Computed values

Cleavage fracture on a (111) plane decorated with Mg_Cu substitutional defects in cubic Cu [No. 225] (4.52 Mg atoms/nm² (1 per 4 primitive surface cells), charge-neutral supercell, cleaved between atomic layers 2.06 Å apart) was studied in r²SCAN, where its unrelaxed separation energy at an opening displacement of 2.2 Å equals 2.672 J/m2 and its unrelaxed cleavage energy at full separation equals 2.925 J/m2.
Cleavage along a (111) plane decorated with N interstitials in cubic Al [No. 225] (3.63 N atoms/nm² (1 per 4 primitive surface cells), charge-neutral supercell, cleaved between atomic layers 2.30 Å apart) was studied in r²SCAN, where its unrelaxed separation energy at an opening displacement of 0.25 Å equals 0.199 J/m2, its unrelaxed separation energy at an opening displacement of 0.38 Å equals 0.381 J/m2, its unrelaxed separation energy at an opening displacement of 0.45 Å equals 0.481 J/m2, its unrelaxed separation energy at an opening displacement of 0.65 Å equals 0.748 J/m2, its unrelaxed separation energy at an opening displacement of 0.9 Å equals 1.014 J/m2 and its unrelaxed separation energy at an opening displacement of 1.4 Å equals 1.338 J/m2.
Within r²SCAN, cleavage fracture on (101) planes in tetragonal MoSi2 [No. 139] (C11b structure, cleaved between layers 0.98 Å apart, both surfaces Si-terminated) is found to have an unrelaxed separation energy at an opening displacement of 1.05 Å of 3.282 J/m2, an unrelaxed separation energy at an opening displacement of 1.4 Å of 4.042 J/m2, an unrelaxed separation energy at an opening displacement of 1.9 Å of 4.527 J/m2, an unrelaxed separation energy at an opening displacement of 2.6 Å of 4.801 J/m2, an unrelaxed separation energy at an opening displacement of 3.6 Å of 4.942 J/m2 and an unrelaxed cleavage energy at full separation of 5.002 J/m2.
Cleavage fracture on a (0001) plane decorated with Te_Co substitutional defects in hexagonal Co [No. 194] (4.78 Te atoms/nm² (1 per 4 primitive surface cells), charge-neutral supercell, cleaved between atomic layers 1.98 Å apart) was studied in GGA-PBEsol, where its unrelaxed separation energy at an opening displacement of 2.2 Å equals 3.495 J/m2 and its unrelaxed cleavage energy at full separation equals 3.741 J/m2.
Cleavage on the (111) plane of RhAl [Pm-3m] (cut between atomic planes 0.86 Å apart, with Al outermost on one side and Rh on the other) was studied in r²SCAN, where its unrelaxed separation energy at an opening displacement of 1.4 Å equals 3.473 J/m2, its unrelaxed separation energy at an opening displacement of 1.9 Å equals 4.292 J/m2, its unrelaxed separation energy at an opening displacement of 2.6 Å equals 4.863 J/m2, its unrelaxed separation energy at an opening displacement of 3.6 Å equals 5.155 J/m2 and its unrelaxed cleavage energy at full separation equals 5.254 J/m2.
Within r²SCAN, cleavage fracture on (001) planes in orthorhombic TiSi2 [No. 70] (C54, lattice parameters b < a < c, interplanar spacing at the cut 2.13 Å, Ti and Si in the top layer of each surface) is found to have an unrelaxed separation energy at an opening displacement of 0.15 Å of 0.165 J/m2, an unrelaxed separation energy at an opening displacement of 0.3 Å of 0.563 J/m2, an unrelaxed separation energy at an opening displacement of 0.45 Å of 1.070 J/m2, an unrelaxed separation energy at an opening displacement of 0.51 Å of 1.284 J/m2, an unrelaxed separation energy at an opening displacement of 0.6 Å of 1.603 J/m2 and an unrelaxed separation energy at an opening displacement of 0.8 Å of 2.253 J/m2.
Within r²SCAN, cleavage fracture on (110) planes in cubic CdTe [No. 216] (cleavage across an interplanar gap of 2.32 Å, exposing Cd and Te atoms on each side) is found to have an unrelaxed separation energy at an opening displacement of 1.4 Å of 0.726 J/m2, an unrelaxed separation energy at an opening displacement of 1.9 Å of 0.870 J/m2, an unrelaxed separation energy at an opening displacement of 2.6 Å of 0.970 J/m2, an unrelaxed separation energy at an opening displacement of 3.6 Å of 1.011 J/m2 and an unrelaxed cleavage energy at full separation of 1.027 J/m2.
Within r²SCAN, cleavage fracture on a (0001) plane decorated with Mg_Ru substitutional defects in hexagonal Ru [No. 194] (3.95 Mg atoms/nm² (1 per 4 primitive surface cells), charge-neutral supercell, cleaved between atomic layers 2.13 Å apart) is found to have an unrelaxed separation energy at an opening displacement of 2.2 Å of 4.706 J/m2 and an unrelaxed cleavage energy at full separation of 5.174 J/m2.
Within r²SCAN, cleavage fracture on (111) planes in cubic CeO2 [No. 225] (CaF2 prototype, two O-terminated surfaces, initial interplanar distance 1.57 Å at the cleavage plane) is found to have an unrelaxed separation energy at an opening displacement of 0.15 Å of 0.086 J/m2, an unrelaxed separation energy at an opening displacement of 0.3 Å of 0.271 J/m2, an unrelaxed separation energy at an opening displacement of 0.41 Å of 0.430 J/m2, an unrelaxed separation energy at an opening displacement of 0.45 Å of 0.489 J/m2, an unrelaxed separation energy at an opening displacement of 0.6 Å of 0.702 J/m2 and an unrelaxed separation energy at an opening displacement of 0.8 Å of 0.953 J/m2.
Within r²SCAN, cleavage fracture on (010) planes in monoclinic HfO2 [No. 14] (baddeleyite polymorph, lattice parameters a < b < c, monoclinic angle 100°, split between atomic planes spaced by 0.08 Å to give two oxygen-terminated surfaces) is found to have an unrelaxed separation energy at an opening displacement of 1.05 Å of 3.923 J/m2, an unrelaxed separation energy at an opening displacement of 1.4 Å of 4.892 J/m2, an unrelaxed separation energy at an opening displacement of 1.9 Å of 5.667 J/m2, an unrelaxed separation energy at an opening displacement of 2.6 Å of 6.116 J/m2, an unrelaxed separation energy at an opening displacement of 3.6 Å of 6.307 J/m2 and an unrelaxed cleavage energy at full separation of 6.362 J/m2.
Within r²SCAN, cleavage along a (10-10) plane decorated with H interstitials in hexagonal AlN [No. 186] (wurtzite-type, 1 H per 4 planar primitive cells (1.62 at./nm²), electrically neutral cell, fracture through the 1.79 Å gap between atomic planes, Al and N in the outermost layer of each face) is found to have an unrelaxed cleavage energy at full separation of 5.712 J/m2.
Within r²SCAN, cleavage fracture on (111) planes in cubic NaCl [No. 225] (cleavage between adjacent Na and Cl planes spaced 1.62 Å apart) (remark: may depend on the slab's thickness) is found to have an unrelaxed cleavage energy at full separation of 3.743 J/m2.
Within r²SCAN, cleavage fracture on (100) planes in cubic C [No. 227] (split where the atomic layer spacing is 0.89 Å) is found to have an unrelaxed separation energy at an opening displacement of 1.05 Å of 15.498 J/m2, an unrelaxed separation energy at an opening displacement of 1.4 Å of 17.378 J/m2, an unrelaxed separation energy at an opening displacement of 1.9 Å of 18.109 J/m2, an unrelaxed separation energy at an opening displacement of 2.6 Å of 18.388 J/m2, an unrelaxed separation energy at an opening displacement of 3.6 Å of 18.531 J/m2 and an unrelaxed cleavage energy at full separation of 18.546 J/m2.
Cleavage fracture on (100) planes in tetragonal In [No. 139] (body-centred tetragonal structure, cut between atomic planes 1.61 Å apart) was studied in r²SCAN (remark: in r2SCAN the structure is unstable, or nearly so, even before it's strained), where its unrelaxed separation energy at an opening displacement of 0.15 Å equals 0.017 J/m2, its unrelaxed separation energy at an opening displacement of 0.3 Å equals 0.059 J/m2, its unrelaxed separation energy at an opening displacement of 0.45 Å equals 0.113 J/m2, its unrelaxed separation energy at an opening displacement of 0.56 Å equals 0.155 J/m2, its unrelaxed separation energy at an opening displacement of 0.6 Å equals 0.171 J/m2 and its unrelaxed separation energy at an opening displacement of 0.8 Å equals 0.247 J/m2.
Cleavage on the (110) plane of Ag [Fm-3m] (cut between atomic planes 1.45 Å apart) was studied in r²SCAN, where its unrelaxed separation energy at an opening displacement of 1.4 Å equals 1.398 J/m2, its unrelaxed separation energy at an opening displacement of 1.9 Å equals 1.738 J/m2, its unrelaxed separation energy at an opening displacement of 2.6 Å equals 2.005 J/m2, its unrelaxed separation energy at an opening displacement of 3.6 Å equals 2.153 J/m2 and its unrelaxed cleavage energy at full separation equals 2.202 J/m2.
Cleavage on the (110) plane of ZrC [Fm-3m] (cut between atomic planes 1.67 Å apart, with Zr and C outermost on both sides) was studied in r²SCAN, where its unrelaxed separation energy at an opening displacement of 1.4 Å equals 4.982 J/m2, its unrelaxed separation energy at an opening displacement of 1.9 Å equals 6.114 J/m2, its unrelaxed separation energy at an opening displacement of 2.6 Å equals 6.939 J/m2, its unrelaxed separation energy at an opening displacement of 3.6 Å equals 7.379 J/m2 and its unrelaxed cleavage energy at full separation equals 7.558 J/m2.